DFT results

Crystal; Space group; Case; Functional; Remark; Result
Rh (rhodium); #225; cleavage through a sheet of S on Rh sites in the (111) plane, 4.0 S per nm² or 1 per 4 primitive cells of the plane, neutral cell, cut between atomic planes 2.19 Å apart, with S on the relaxed surface after cleaving; r2SCAN; r2SCAN probably overstates the clean faces' magnetism; "Bader charge on S -0.33 e; nearest S–Rh separation 2.26 angstrom; signed perpendicular distance Δz of S above the outermost atom of the host 0.10 angstrom"
bare α-Al2O3(0001); -; S atom (bonded to C, and to Al of the surface) of intact adsorbed COS, coverage 0.73 per nm²; r2SCAN on r2SCAN+rVV10 geometries; -; "Q_Bader of S (ground state) -0.31 e; final-state partial charge on S from Bader analysis, including the charge of the core hole -0.14 e; Bader electrons gained by the adsorbate upon core-hole creation (overestimates the charge transfer) 0.28"
added sulfur atom in amorphous Ti35Al15N50; -; in one cell, at the highest saddle of the easiest endless path, with nearby atoms N 1.69, Ti 2.28, Ti 2.31, Ti 2.40 Å away; r2SCAN; a learned potential made the glass; "S Bader charge -0.37 e; approximate partial atomic volume of sulfur 16.7 Å³; change in supercell magnetic moment upon S insertion -2.05 Bohr magnetons; maximum host-atom displacement (N atom) 1.36 angstrom"
2H-MoS2; P63/mmc; F on S's site next to Re on Mo's site, 2H polytype, at the measured lattice, charge 0; r2SCAN; -; "S Bader charge (mean of 2 atoms, 4.0 Å from defect centre) -0.60 e; Mo Bader charge (mean of 2 atoms, 4.2 Å from defect centre) 1.26 e; S Bader charge (mean of 2 atoms, 4.4 Å from defect centre) -0.62 e"
bare cubic TaN(100), distorted; -; S atom (bonded to 2 H, and to Ta of the surface) of intact adsorbed H2S, coverage 0.65 per nm²; r2SCAN on r2SCAN+rVV10 geometries; "the thin slab distorts; the surface is metastable, as it has a lower form; at best metastable, as a reacted form is lower"; "Q_Bader of S (ground state) -0.04 e; final-state partial charge on S from Bader analysis, including the charge of the core hole -0.25 e; Bader electrons gained by the adsorbate upon core-hole creation (overestimates the charge transfer) 0.93"